DFT results

According to r2SCAN meta-GGA, BaTaCu2As3 in C2, #5 has a magnetic moment per atom of 0.00 μB per atom.
According to r2SCAN meta-GGA, Rh3F4 in P-3 (remark: the magnetic order is undecided) has a magnetic moment per atom of 0.09 μB per atom.
According to r2SCAN meta-GGA, CuZr2N3 in P63/mmc, #194 has a shear modulus of elasticity of 54 GPa and a modulus of elasticity in tension of 148 GPa.
According to r2SCAN meta-GGA, ScSi3N5 in P63/mmc has a magnetic moment per atom of 0.00 μB per atom.
At the r2SCAN meta-GGA level, Ba2AgAu6 in Cmcm, #63 shows a V/N of 22.9 A^3/atom.
At the HSE06 hybrid DFT level, Co2O3 in Pbcn, #60 shows a calculated minimum direct band gap of 3.58 eV.
According to r²SCAN+U, BiW2O7 in P2/c, #13 has a V/N of 13.3 A^3/atom.
According to r2SCAN meta-GGA, Zr3Mn3GaSn4 in P63/mmc, #194 has a bulk modulus B0 of 99 GPa.
According to r²SCAN+rVV10, Cu3WSe5 in P312, #149 has a V/N of 20.6 A^3/atom.
At the GGA-PBEsol level, Co3SiC in Cmcm, #63 shows a theoretical density of 7.54 g cm⁻³, a decomposition energy (negative if stable) of 72 meV per atom and a density of states at the Fermi level of 0.62 per eV per atom.
At the r²SCAN+DMFT at 600 K with a fixed double counting level, Ti2MnIr in P4/mmm, #123 shows a proportion of states on the magnetic ions at the poorer edge of the DMFT band gap, defined as 0 if the gap is absent or set by a broad band of 0.00 %.
According to r2SCAN meta-GGA, Y2Pt3Si in P21/m, #11 has a V/N of 19.2 A^3/atom.
At the r2SCAN meta-GGA level, NiZrWN4 in P4122, #91 shows a theoretical density of 7.94 g cm⁻³ and a cohesive energy per atom of 6.08 eV per atom.
At the r²SCAN+rVV10 level, Mg3SbP in P63cm, #185 shows a magnetic moment per atom of 0.00 μB per atom.
According to r2SCAN meta-GGA, Cu9GeV3Se12 in Cmm2, #35 has an E_form of -0.44 eV per atom.
At the HSE06 hybrid DFT level, Cr2V2O2(BO4)(PO4) in C2, #5 shows a calculated minimum direct band gap of 3.28 eV.
At the r²SCAN+rVV10 level, the (010) facet of Li2CdSnTe4 in Pmn21, #31 shows an ionization potential (IP) of 5.50 eV.
According to r2SCAN meta-GGA, AlRhZrO5 in Cc, #9 has a calculated minimum direct band gap of 1.99 eV.
According to r²SCAN+U, Cu2NiO2 in C2/c, #15 has an E_form of -0.66 eV per atom.
According to diffusion Monte Carlo on cohesion (with LDA's fixed nodes), KCuMoS4 in I-4, #82 has a cohesive energy E_coh from diffusion quantum Monte Carlo of 3.66 eV per atom.
At the r2SCAN meta-GGA level, the (001) surface of LiCaCuGeSe4 in I-4 shows a surface formation energy of 0.36 J m-2.
According to r²SCAN+U, Ba2NiSeO6 in P63mc, #186 has an angle away from parallel or antiparallel alignment for the spiral's nearest rotating spins of 75 °.
At the r2SCAN meta-GGA level, TcAu2Tl5 in P4/nmm, #129 shows a V/N of 25.1 A^3/atom.
At the r2SCAN meta-GGA level, V2Cr3Si in P-3m1 shows a magnetic moment per atom of 0.65 μB per atom.